First-principles data

r²SCAN run on Hf3 Lu2 N6 (space group C2/m), neutral N vacancy, N-rich chemical potentials finished: ΔEf = 3.37 eV
r2SCAN+U run on Na6BaHf2Ti6O20 (space group R-3), neutral O vacancy, O-rich finished: ΔEf = 5.55 eV
r²SCAN run on Ca1 Hf1 N2 (space group R-3m), neutral N vacancy, N-rich chemical potentials finished: ΔEf = 3.62 eV
r2SCAN+U run on Hf1 Mg2 O6 V2 (space group Pnma), neutral vanadium vacancy, V-rich chemical potentials finished: ΔEf = 0.68 eV
r2SCAN+U run on Al3 Co2 O8 Sc1 (space group P2_1), neutral O vacancy, O-rich chemical potentials finished: ΔEf = 5.98 eV
r2SCAN+U run on Mn1 Ni31 O32 (space group Pmmm), neutral Ni vacancy, Ni-rich chemical potentials finished: ΔEf = 1.62 eV
r²SCAN run on As1 Nb1 O5 (space group P2_1/c), neutral O vacancy, O-rich chemical potentials finished: ΔEf = 2.05 eV
r²SCAN run on Mn1 O5 Si1 Sr1 (space group C2/c), neutral O vacancy, O-rich chemical potentials finished: ΔEf = 2.19 eV
r²SCAN run on Au1 La1 Pt1 (space group Pmma), neutral Pt vacancy, Pt-rich chemical potentials finished: ΔEf = 0.88 eV
HSE run on Ag2 Be1 O4 Si1 (space group Pca2_1), neutral O vacancy, O-rich chemical potentials finished: ΔEf = 4.07 eV
r2SCAN+U run on Co2 O12 Si3 Sr1 Y2 (space group I4_1/acd), neutral O vacancy, O-rich chemical potentials finished: ΔEf = 6.25 eV
r²SCAN run on Cu1 O6 Sc3 (space group Ibca), neutral O vacancy, O-rich chemical potentials finished: ΔEf = 1.92 eV